Simulation summary

As measured, Fe3Al (phase not stated) has an ordered moment of 2.18 μB (for Fe, Fe B site, ordered alloy). As measured, Fe3Al (Fm-3m) has a saturation magnetisation of 1.4 T. When triiron aluminide (#223) is calculated with DFT-r2SCAN, the largest local moment is 2.64 μB, the μ_0M_s is 1.73 T, the spin polarization ratio at the Fermi energy (absolute value) is 29 % and the energy of the lowest non-ferromagnetic order relative to the ferromagnetic state is 162 meV per magnetic atom.